Simulation summary

- a-Al2O3 with a surface OH coverage of 7.2 per nm², reaction HfCpCl3 → Hf(C5H5)Cl2* + Cl* (with one of the surface's OH pulled off it and onto the Hf in the product's settled form; HfCpCl3 = trichloro(cyclopentadienyl)hafnium), at a gas pressure of 10 Pa, in a 1.11 nm² simulation cell: transition-state theory on rev-vdW-DF2//r²SCAN+rVV10 (remark: this method missed its lab check on sticking probabilities; includes a surface proton's move; one patch of a glass that a learned potential made; other bonds change too; the product can fall back, so it assumes a further step that takes 1 s; the saddle may be that of another motion; the slab has a lower form) log10 of the net rate per site in s⁻¹ at 150 °C, ignoring competing reactions -4.5, log10 of the net rate per site in s⁻¹ at 250 °C, ignoring competing reactions -4.8, log10 of the net rate per site in s⁻¹ at 350 °C, ignoring competing reactions -6.4, log10 of the net rate per site in s⁻¹ at 450 °C, ignoring competing reactions -7.6
- bare Mo(110), reaction [C6H5N]H* + GaMe3 → [C6H5N]GaMe2* + CH4 (GaMe3 = trimethylgallium) at a full inhibitor layer of aniline (bound by aniline → C6H6N* + ½ H2; 2.6 per nm²), 1.54 nm² cell: optB88-vdW//r²SCAN+rVV10 (remark: not checked against measurements) E_TS − E(separated reactants) 0.84 eV, activation barrier from the adsorbed state 1.60 eV, reaction energy before product desorption, relative to the separated reactants -0.87 eV, ΔE, separated reactants → separated products -0.67 eV
- a-InGaZnO4 (cooling rate 3 K/ps), In atom (neighbours O at 2.08, 2.12, 2.22 and 2.55 Å; H at 1.73 Å; nearest metal Zn at 3.09 Å; 1.73 Å from the defect) at an O vacancy holding two H (charge 0; as two H on metals; the missing O was bonded to 1 In, 1 Ga and 1 Zn; nearest metals Zn at 2.1 Å, In at 2.1 Å, Zn at 2.7 Å, Ga at 3.0 Å and Ga at 3.1 Å): r²SCAN ΔSCF (remark: not checked against measurements; a learned potential made the glass) In 3d binding energy relative to the average for indium in the defect-free film 0.00 eV
- a-SiO2 with a surface OH coverage of 4.1 per nm², reaction [CHO2]* + Mo(CO)6 → [CHO2]Mo(CO)5* + CO at a full inhibitor layer of HCOOH (bound by HCOOH + OH* → CHO2* + H2O; 4.1 per nm²), less one molecule per cell,, surface cell area 1.45 nm²: r²SCAN+rVV10 (remark: not checked against measurements; one patch of a glass that a learned potential made; the slab has a lower form) reaction energy before product desorption, relative to the separated reactants 0.11 eV, ΔE, separated reactants → separated products 0.26 eV
- capacitor at V = 0 (film: wurtzite Al0.75Y0.25N (0001), both electrodes: CoSi2 (111) with Si termination), 8 cation planes thick, ordered alloy with zigzag chains of the rarer cation, fluorite-type CoSi2 strained to fit the film, abrupt single-domain model: r²SCAN+rVV10 (remark: not checked against measurements) principal strain ε_min of the electrode constrained to the film lattice (negative if compressive) -1.0 %, algebraically larger principal strain of the electrode made commensurate with the film (compression negative) 2.9 %
- D022 Al3Nb, (001)-oriented D0_22 single crystal, current in the (001) plane at 90° to [100], completely diffuse boundary scattering at the surfaces: r²SCAN + a Boltzmann size-effect model (remark: not checked against measurements; its bulk resistivity comes from a calculation that missed its lab check) thin-film resistivity at 295 K and 5 nm thickness 70.2 μΩ·cm, thin-film resistivity at 295 K and 10 nm thickness 49.8 μΩ·cm, thin-film resistivity at 295 K and 20 nm thickness 38.4 μΩ·cm
- gas-phase reaction ZnMe(NEtMe) → ZnMe(NHMe) + C2H4: r²SCAN-D4//PBE0-D3(BJ) (remark: not checked against measurements) Δ‡H at 298 K (one step) 253.0 kJ/mol
- gas-phase reaction BiH2(NHMe) → BiH + MeNH2: ωB97M(2)//PBE0-D3(BJ) (remark: not checked against measurements; the products need a change of spin) Δ‡H at 298 K (one step) 147.2 kJ/mol
- amorphous Si3N4 surface with 4.3 NH2 nm⁻² and 4.3 NH nm⁻², reaction [C5H7O2]* + Mo(cht)(CO)3 → [C5H7O2]Mo(cht)(CO)2* + CO (Mo(cht)(CO)3 = tricarbonyl(cycloheptatriene)molybdenum) at a full inhibitor layer of acetylacetone (enol) (bound by Hacac + NH2* → C5H7O2* + NH3; 3.4 per nm²), less one molecule per cell,, surface cell area 1.16 nm²: r²SCAN+rVV10 (remark: an unconfirmed saddle; one patch of a glass that a learned potential made; the slab has a lower form) Bader atomic charge of the O atom taking part in the reaction, at the transition state -1.23 e, Bader atomic charge of the Mo atom taking part in the reaction, at the transition state 1.48 e, Bader atomic charge of the C atom taking part in the reaction, at the transition state 1.08 e
- clean Si0.5Ge0.5(001)-2×1, band of the rock of SiH3 bonded to Si (mixed with the motion of the slab's own bonds; 2 modes per cell) at the reacting site after the step SiH4(g) → SiH3* + H* (at the two atoms of one dimer (bare Si and bare Si)), 2.5 nm² surface cell: r²SCAN+rVV10 (remark: the product may have lower forms) harmonic vibrational frequency (intensity-weighted average) 517 1/cm, harmonic wavenumber with deuterium substituted for hydrogen 409 1/cm
- hydroxylated m-HfO2(-111) slab with 2.3 singly coordinated and 2.3 bridge-bonded OH groups per nm² of surface, C atom (bonded to 3 H and C) of intact adsorbed Si(nPr)(OMe)3, surface coverage 0.76 nm⁻²: HSE06 ΔSCF on r²SCAN+rVV10 geometries (remark: its lab check passed, but had no case like this) binding energy E_b of the carbon 1s level with respect to the vacuum level of the surface without adsorbates (calibrated to one measured line) 289.83 eV
- 0.25 ML O(hcp)/Ru(0001)-(2×2), surface Ru atom (bonded to 2 H, O and 9 Ru; 1.1 Å below the adsorbate-free surface's top heavy atom) beside reacted SiH3(NMe2) (split into C2H7NSi (on Ru) and 2 × H (on Ru)), surface coverage 0.99 nm⁻²: r²SCAN+rVV10 (remark: other products may be lower) d_min(Ru–H) 1.95 Å, distance from Ru to its farthest bonded H neighbor 1.96 Å, interatomic distance between bonded Ru and O atoms 2.02 Å, d_min(Ru–Ru) 2.63 Å, largest bonded Ru–Ru distance 2.79 Å
- Sr-doped rocksalt ZnO with 25% of the cation sites substituted, no applied stress, one SQS realization with cell contents Zn36Sr12O48: PBEsol (remark: not checked against measurements) cell parameter a 4.548 Å
- Rh(C2H4)2Cp adsorbed on Rh(111) precovered with 5.1 H per nm², supercell area of 1.57 nm²: optB88-vdW//rev-vdW-DF2 (remark: the same calculation in rev-vdW-DF2 missed its lab check on clean surfaces) formation energy (against Rh(C2H4)2Cp(g)) -1.32 eV, coverage-induced change in adsorption energy from the clean surface (positive if weaker) 0.06 eV
- B at the Σ5 (210)[001] symmetric tilt grain boundary in fcc Cu, one solute atom per 0.86 nm²: r2SCAN (remark: not checked against measurements) E_seg^FS (interstitial site in bulk Cu → most stable site on either fracture surface, negative = bound) -1.10 eV
- gaseous BCl2(NEtMe), name: dichloro(ethylmethylamino)borane: PBE0-D3(BJ)//ωB97X-D3(BJ) vertical IP 9.25 eV
- reaction Rh(Cp)* → Rh* + (Cp)* on Al/Rh-terminated RhAl(110): harmonic transition-state theory on RPBE//rev-vdW-DF2 (remark: a much lower path may exist; DFT didn't follow the whole path) log10 k_f(200 °C) in s⁻¹ -10.6, log10 k_f(300 °C) in s⁻¹ -6.6, log10 k_f(400 °C) in s⁻¹ -3.7, log10 of the reverse rate coefficient in s⁻¹ per surface site at 300 °C, for unit coverages of the reacting species 3.7
- M-phase (P21/c) ZrO2 (111) film with 5 layers of metal ions and vacuum on both sides, H2O coverage of 3 per 49 Å² on each side: r²SCAN+rVV10 (remark: not checked against measurements; sensitive to the arrangement of H) absolute value of the vacuum-level discontinuity across the film 0.00 eV, change in ionization potential relative to the bare film (from the bulk VBM, averaged over both surfaces) -0.46 eV
- process HCl + Ge(OH)3(NHGe(OH)3) → Ge(OH)3(NH2) + GeCl(OH)3 in the aqueous phase, in pure water, 1 M undissociated molecules, continuum solvation only: DLPNO-CCSD(T)/CBS//B3LYP-D4 plus ωB97M-V/SMD solvation (remark: checked against only a few measurements) change in Gibbs energy on reaction at 25 °C -45.7 kJ/mol
- (0001) facet of hexagonal La2O3 bearing 10.0 hydroxyl (OH) groups per square nanometer, reaction OH* + aniline → NHPh* + H2O, at a gas pressure of 10 Pa, in a 1.20 nm² simulation cell: transition-state theory on optB88-vdW//r²SCAN+rVV10 (remark: not checked against measurements; the slab has a lower form; the surface has many forms, and lower ones may exist) Arrhenius desorption energy E_des of the gaseous product, T = 250 °C 1.27 eV, log10 k in s⁻¹ for the product desorption step at 250 °C 4.6
- subsurface H_i in W(110), H coverage of 1.8 atoms/nm², most favorable site at most 2.15 Å beneath the surface: rev-vdW-DF2 smallest of the three hydrogen vibration frequencies in the rigid-lattice approximation 1048 1/cm, ν_mid(H) (middle of 3 modes, fixed host) 1427 1/cm, highest of the three vibrational frequencies of H (host atoms fixed) 1521 1/cm
- gas-phase dissociative electron attachment e⁻ + InCl2(NEt2) → InCl(NEt2)⁻ + Cl: PBE0-D3(BJ)//ωB97X-D3(BJ) (remark: not checked against measurements) thermochemical onset at 0 K 1.24 eV
- first transition state in the aqueous cleavage of the Sn-O bond of Sn(OH)3-OIn(OH)2(H2O) (a cluster model of an oxide of In, Ga, Zn or Sn, such as IGZO or ITO) by oxalic acid, 3 further explicit waters, etchant at 1 mol/L, a path on which the metal first binds the new group; at this point: Sn-O forms: B3LYP-D4/C-PCM (remark: the vibrations don't confirm a saddle) interatomic distance r(Sn-O) for the bond to the departing group 2.075 Å, magnitude of the imaginary vibrational frequency 28 1/cm, interatomic distance r(Sn-O) for the developing bond 3.472 Å, angle of the bond being formed to the leaving-group bond 159 deg
- dissociative electron attachment to gas-phase TeO2Cl yielding Cl⁻ and TeO2: r²SCAN-D4//ωB97X-D3(BJ) (remark: not checked against measurements) thermochemical onset at 0 K -2.17 eV